| Crystal | System | Functional | Remark | Result |
|---|---|---|---|---|
| SiOCH, modeled as methylated amorphous SiO2 with 2.8 Si-CH3 and 1.4 OH per nm² | PH3 adsorbed, 1.45 nm² periodic slab model | transition-state theory on rev-vdW-DF2//r²SCAN+rVV10 | not checked against measurements; one patch of a glass that a learned potential made; the slab may have a lower form | Arrhenius Ea for molecular desorption at 250 °C 0.29 eV; log10 of the rate coefficient for molecular desorption in s⁻¹ at 150 °C 10.9; log10 of the rate coefficient for molecular desorption in s⁻¹ at 250 °C 11.6; log10 of the rate coefficient for molecular desorption in s⁻¹ at 350 °C 12.1; log10 of the rate coefficient for molecular desorption in s⁻¹ at 450 °C 12.4 |
| amorphous InGaZnO4 | 11 O atoms (those within 4 Å of the defect) at an O vacancy (charge +2; the missing O was bonded to 2 Ga and 1 Zn; nearest metals Zn at 1.6 Å, Ga at 2.3 Å, Ga at 2.3 Å, Ga at 2.6 Å and Ga at 3.2 Å) | r2SCAN meta-GGA | not checked against measurements; a learned potential made the glass; without the cell's charged background, about 0.2 eV higher per unit of positive charge | mean O 1s ΔBE (initial state, same atoms, defective minus defect-free) 0.19 eV |
| bare Ru(0001) | tetrakis(dimethylamido)hafnium adsorbed on a full inhibitor layer of benzotriazole (bound by benzotriazole → C6H5N3*; 1.9 per nm²), 1.57 nm² cell, gas at 10 Pa | transition-state theory on rev-vdW-DF2//r²SCAN+rVV10 | not checked against measurements; with estimated vibrations | base-10 logarithm of the equilibrium fractional coverage of the intact adsorbate at 250 °C, without reactions -9.3 |
| bare monoclinic HfO2(-111) | surface O atom (bonded to 3 Hf, and to Hf of the adsorbate; 0.2 Å below the adsorbate-free surface's top heavy atom) beside the adsorbed product of the step HfCl4 → HfCl3* + Cl*, coverage 0.76 per nm² | r²SCAN on r²SCAN+rVV10 geometries | the product may have lower forms | net Bader charge of the oxygen atom in the ground state -1.34 e; Bader atomic charge q(O) in the core-hole final state, hole charge counted -0.82 e |